Calculated properties

Q: What does DFT-r2SCAN give for CHfNNb (space group P4/mmm)?
A: The ΔH$_{f}$ is -1.24 eV atom⁻¹.

Q: What does DFT-r2SCAN give for Ni$_{4}$O$_{8}$Tl (space group I4/m)?
A: The ΔH$_{f}$ is -0.94 eV atom⁻¹.